Calculated properties

HSE06+rVV10 on r2SCAN+rVV10 geometries run on one Fe atom on free-standing monolayer 1H-MoS2 with a 21.8° tilt boundary of pentagons and heptagons, with S-S bonds (remark: not checked against measurements; leaving the opening costs more) finished: penetration barrier through the sheet from the most stable site = 0.93 eV
HSE06 on r2SCAN geometries run on amorphous In-Ga-Zn oxide (In:Ga:Zn = 2:1:3), O atom (bonded to 1 In and 3 Zn; to 1 In, 1 Ga and 2 Zn without the defect; 3.84 Å from the defect) at an O vacancy (charge 0; the missing O was bonded to 1 In, 1 Ga and 2 Zn; nearest metals Zn at 1.7 Å, In at 1.7 Å, Ga at 2.0 Å, Zn at 2.4 Å and Zn at 3.5 Å) (remark: such values missed their lab check; a learned potential made the glass; it may ionize in a larger cell; includes a lasting rearrangement of the glass; the sign means little, as η is near 1) finished: oxygen-17 quadrupolar coupling C_Q = 1.54 MHz
ωB97M-V//PBE0-D3(BJ) run on gas-phase reaction [Y(OiPr)3]2 → 2 Y(OiPr)3 (remark: not checked against measurements) finished: heat of dissociation at 298 K = 287.9 kJ mol⁻¹, Gibbs free energy change of the reaction at 298 K and 1 bar = 208 kJ mol⁻¹, Gibbs free energy change of the reaction at 500 K and 1 bar = 152 kJ mol⁻¹, Gibbs free energy change of the reaction at 700 K and 1 bar = 96 kJ mol⁻¹
rev-vdW-DF2 run on reaction Ti(N(CH3)2)Cl2* → Ti(N(CH3)2)Cl* + Cl* on Al-terminated Al3Ti(110) finished: dTS(Ti-Cl), breaking bond = 3.25 Å, ν_imag of the transition state (magnitude, slab frozen) = 77 cm-1, net Bader charge of the adsorbate at the transition state = -1.27 e, zero-point vibrational energy correction to the forward reaction barrier = -0.04 eV
rev-vdW-DF2 run on clean cobalt (0001) surface, ordered monolayer of the amine C4H11N (R-NH2 → RNH2*, R = butyl), 2-molecule cell, 5.44 molecules/nm² (remark: this kind of calculation missed its lab check; such tilts were far too large) finished: mean polar angle of the tail axes w.r.t. the surface normal = 18.5 degrees
RPBE-D3//r2SCAN+rVV10 run on Ta(NMe2)5 adsorbed on amorphous SiO2 with 4.1 OH per nm², coverage 0.69 per nm², intact (remark: the same calculation in r2SCAN+rVV10 missed its lab check; one small patch, and a learned potential made the glass; the surface is metastable, as it has a lower form; at best metastable, as a reacted form is lower in r2SCAN+rVV10) finished: adsorption energy, negative when adsorption is favourable = -1.16 eV
PW6B95-D3(BJ)//ωB97X-D3(BJ) run on the gas-phase insertion NbCl5 + SiF2 → Nb(SiClF2)Cl4 (remark: the same calculation in ωB97M-V missed its lab check on transition metals' reaction enthalpies) finished: ΔH of reaction at 298 K = -134.6 kJ mol⁻¹
PBE0-D3(BJ)//ωB97X-D3(BJ) run on gas-phase ligand exchange Ru(EtCp)2 + AlCl3 → Ru(EtCp)Cl + Al(EtCp)Cl2 (remark: not checked against measurements) finished: relative enthalpy ΔH of the singlet TS in step 1 of 2 at 298 K (separated reactants as zero) = 37.4 kJ mol⁻¹
LDA run on 5-layer stack of WS2 in AbA BcB CaC AcA CaC stacking, stacking sequence read from the bottom up, capital letters denote anions (remark: not checked against measurements; the LDA lacks long-range dispersion) finished: Eb per interface = 12.39 meV Å⁻²
HSE06 on r2SCAN geometries run on a-In-Ga-O (cation ratio In:Ga = 3:1), Ga atom (bonded to 5 O; 3.97 Å from the defect) at an O vacancy (charge +2; the missing O was bonded to 1 In and 2 Ga; nearest metals Ga at 2.0 Å, Ga at 2.1 Å, In at 2.2 Å, Ga at 3.2 Å and In at 3.2 Å) (remark: such values missed their lab check; a learned potential made the glass) finished: ⁷¹Ga C_Q = -8.1 MHz
r2SCAN+rVV10 run on LaCp3 adsorbed on hydroxylated α-Al2O3(0001), with 15.3 bridging OH per nm², molecular adsorption, coverage 0.73 nm⁻² finished: net QTAIM charge of the adsorbate = 0.01 e, adsorption-induced vacuum level shift = 0.68 eV
r2SCAN run on a-InGaZnO₄ cooled at a rate of 270 × 10¹² K/s, O atom (bonded to 3 Ga; 3.54 Å from the defect) at an O vacancy holding two H (charge +2; as one H on metal and a hydroxyl; the missing O was bonded to 2 Ga and 1 Zn; nearest metals Ga at 1.8 Å, Zn at 1.9 Å, Ga at 2.4 Å, In at 2.8 Å and Zn at 3.6 Å) (remark: such values missed their lab check; a learned potential made the glass; includes a lasting rearrangement of the glass) finished: oxygen-17 quadrupolar coupling C_Q = 5.77 MHz, asymmetry ηQ of the quadrupole coupling tensor = 0.04
PBEsol (partly with r2SCAN force constants) + T-matrix and Boltzmann transport run on magnesium oxide, Ba replacing Mg (Ba_Mg), neutral, defect concentration 1 × 10²⁰ cm⁻³ (remark: the same calculation in r2SCAN missed its lab check) finished: lattice thermal conductivity reduction at room temperature = 37 %, increase in thermal resistivity at room temperature = 11 m K/kW
r2SCAN run on silicon vacancy near the interface between SiO₂ and Si₀.₇₅Ge₀.₂₅(001) strained to the Si lattice, 4.8 Å from interface 2 on the Si₀.₇₅Ge₀.₂₅ side, at a site with 1 Ge and 3 Si nearest neighbours (remark: one site in one model; one charge is only metastable; a nearby site is lower; a lower state of another sort isn't counted; includes a wider rearrangement of the stack; the same calculation in HSE06 missed its lab check) finished: -1/-2 trap level above the Si₀.₇₅Ge₀.₂₅ valence band edge = 0.69 eV
rev-vdW-DF2 run on the sublimation Al2(NMe2)4(Me)2(s) → Al2(NMe2)4(Me)2(g), molecular crystal, space group P21/c, 4 formula units per primitive cell, hypothetical packing copied from the Ga analogue, an ordered model of a disordered crystal (remark: this method missed its lab check on differences between like compounds; this functional's sublimation energies depend on the pseudopotentials) finished: static sublimation energy without vibrational contributions = 106.4 kJ mol⁻¹, ΔH_subl at 298 K (est., static energy less 2RT) = 101.5 kJ mol⁻¹, E_coh (relative to isolated molecules at the in-crystal geometry) = 108.8 kJ mol⁻¹, energy change on relaxing an isolated molecule from its crystal geometry = -2.3 kJ mol⁻¹
HSE06 on r2SCAN geometries run on a-In–Ga–Zn–O with cation ratio In:Ga:Zn = 3:1:1, In atom (neighbours O at 2.08, 2.10, 2.11, 2.16, 2.29 and 2.58 Å; nearest metal Zn at 2.92 Å; 4.84 Å from the defect) at an O vacancy (charge +1; the missing O was bonded to 3 In; nearest metals In at 1.9 Å, In at 2.1 Å, In at 2.7 Å, Zn at 3.2 Å and In at 3.6 Å) (remark: not checked against measurements; a learned potential made the glass; this method's Ga and In couplings were 30 to 70% too small in two measured radicals; the isotropic part lacks core polarization; this form is never the stable one in HSE06) finished: isotropic hyperfine interaction with the indium-115 nucleus = 30.9 MHz, principal ¹¹⁵In hyperfine coupling constant of least magnitude = 29.0 MHz, principal ¹¹⁵In hyperfine coupling constant of intermediate magnitude = 29.2 MHz, ¹¹⁵In HFCC (largest-magnitude principal component) = 34.4 MHz
r2SCAN on r2SCAN+rVV10 geometries run on Ru(0001), with a quarter layer of O in hcp hollows (2×2), surface Ru atom (bonded to H and 9 Ru; 1.2 Å below the adsorbate-free surface's top heavy atom) beside the adsorbed product of the step ZnEt2 → ZnEt* + Et*, coverage 0.99 per nm² (remark: the product may have lower forms) finished: ground-state QTAIM charge of Ru = 0.05 e, Bader charge of Ru with the core hole (hole charge included) = -0.23 e
r2SCAN run on wurtzite GaN with Zn on 8.33% of the cation sites and Zr on 8.33% of the cation sites, stress-free, one quasi-random Ga40Zn4Zr4N48 cell, uniform polarization reversal through the layered hexagonal structure (remark: the same calculation in r2SCAN+rVV10 missed its lab check; real films switch at far lower fields) finished: forward-switching intrinsic Ec, from the steepest gradient of the energy–polarization path = 30.6 MV/cm, Ec (intrinsic, max. path slope, backward) = 29.7 MV/cm
r2SCAN+rVV10 run on (NO)_Se in free-standing monolayer 2H-MoSe₂ (remark: the same atoms are lower as another defect; such values missed their lab check) finished: (+1/0) defect level above the top of the valence band = -0.01 eV, (+1/0) defect level below the bottom of the conduction band = 1.58 eV, vacuum-aligned ε(+1/0) = -5.59 eV, (0/−1) defect level above the top of the valence band = 0.90 eV, (0/−1) defect level below the bottom of the conduction band = 0.67 eV, vacuum-aligned ε(0/-1) = -4.68 eV
scalar-relativistic r2SCAN run on isolated He⁰–Cr⁰ atom pair, most stable electronic state found, E = 0 for the dissociated atoms (remark: not checked against measurements) finished: interaction energy at a separation of 0.05 Å = 9666.4 eV, interaction energy at a separation of 0.07 Å = 6129.7 eV, interaction energy at a separation of 0.1 Å = 3634.6 eV, interaction energy at a separation of 0.125 Å = 2567.8 eV, interaction energy at a separation of 0.15 Å = 1909.8 eV, interaction energy at a separation of 0.2 Å = 1155.2 eV
r2SCAN run on rhombohedral lanthanum aluminate (R3̄c), Mg replacing Al (Mg_Al), charge state -1 (remark: such values missed their lab check) finished: mean initial-state O 1s binding energy shift of 6 atoms at 2.0 Å from the defect centre, relative to the pristine crystal = -0.49 eV
optB88-vdW//rev-vdW-DF2 run on C₂H₄ on Mo(321) (remark: the same calculation in rev-vdW-DF2 missed its lab check on binding energies) finished: Gibbs adsorption energy within the harmonic approximation at 200 °C and 10 Pa = -0.42 eV, Gibbs adsorption energy within the harmonic approximation at 300 °C and 10 Pa = -0.15 eV, Gibbs adsorption energy within the harmonic approximation at 400 °C and 10 Pa = 0.11 eV
LAK on r2SCAN geometries run on a-In–Ga–Zn–O with cation ratio In:Ga:Zn = 2:1:1, O atom (bonded to 1 In and 2 Ga; 2.84 Å from the defect) at an O vacancy (charge 0; the missing O was bonded to 1 In, 1 Ga and 1 Zn; nearest metals Ga at 1.5 Å, In at 1.7 Å, Zn at 2.0 Å, Ga at 3.1 Å and Zn at 3.5 Å) (remark: such values missed their lab check; a learned potential made the glass) finished: oxygen-17 quadrupolar coupling C_Q = 5.24 MHz
HSE06-D3(BJ)//r2SCAN+rVV10 run on H-passivated Si(100)-2×1 with each dimer atom bonded to one H, reaction HfCpCl3 → Hf(C5H5)Cl2* + Cl* (opening one of the surface's Si-Si bonds; HfCpCl3 = trichloro(cyclopentadienyl)hafnium), lateral cell area: 1.18 nm² (remark: r2SCAN+rVV10 missed its lab check on barriers) finished: surface reaction barrier starting from the adsorbed state = 1.68 eV, transition-state energy relative to the separated reactants = 1.01 eV